DFT results

Compound, Case, Functional, Remark, XPS C 1s chemical shift referenced to C bonded to 3 H and one N in gaseous tris(dimethylamido)cyclopentadienylhafnium [eV]
α-cristobalite SiO2(101) with 4.9 single silanols per nm², "C atom (in C9H17HfN2O3; bonded to 2 H, N and O) of the adsorbed product of the step O-Hf(C5H5)(NMe2)2* + O3 → O-Hf(C5H5)(NMe2)(NMeCH2-OOOH)* (earlier: HfCp(NMe2)3 binds at O-H and loses NMe2 as HNMe2), coverage 0.61 per nm²", PBEsol ΔSCF on r2SCAN+rVV10 geometries, not checked against measurements; the product may have lower forms, 1.88